Calculations on FeAlB (Cmcm, no. 63) with r2SCAN yield an E_f of -0.18 eV atom⁻¹.